Computed values

tetragonal Ti2MoMn3(110) surface (space group P4/mmm, #123), 8.3 Å film by PBEsol → mean nearest-neighbour distance 2.492 angstrom, height difference between the highest and lowest nuclei in the film 6.338 angstrom, shortest nearest-neighbor distance 2.418 angstrom
tetragonal MgIrZn2 (space group I-4m2, #119), Au_{Mg} defect, 1 in 9 by vdW-DF2 → electronic density of states near the Fermi level (within about 0.4 eV) 0.418 states/eV per atom
AlP3 (space group R-3m) by PET-OMAD-S (machine-learned potential) → E_form -0.2 eV/atom
Fe5Co6Al, slab cut parallel to the (001) plane, about 12 Å thick ({110} on the underlying cubic axes) by HSE06 → work function Φ 4.9 eV
trigonal HfSn4Se10 (space group P-3m1, #164) by rVV10 → calculated max. energy gap near EF 0.261 eV, calculated HOMO-LUMO gap 0.261 eV
orthorhombic WPt5(010) surface (space group Cmmm, #65), 17.6 Å film by r2SCAN+SOC → work function Φ 5.1 eV
monoclinic MgBi2(100) surface (space group C2/m, #12), 10.2 Å film by PBEsol → surface energy γ 0.4 J/m2
cubic Ti3In(111) surface (space group Pm-3m, #221), 11.9 Å film by r2SCAN+SOC → electronic density of states near the Fermi level (within about 0.2 eV) 1.410 states/eV per atom
monoclinic Ag4Au4Al (space group Cm, #8) by HSE06 → E_form -0.1 eV/atom
orthorhombic CaNbO3(100) surface (space group Pnma, #62), 8.5 Å film by SevenNet-0 (machine-learned potential) → surface energy γ 0.9 J/m2
rhombohedral MgNiO3 (space group R-3, #148), Va_{O}× defect, 40-atom cell, from the pure elements by r2SCAN → ΔEf 2.4 eV
tetragonal Y2IrIn (space group P4/mmm, #123) by PBEsol → E_form -0.7 eV/atom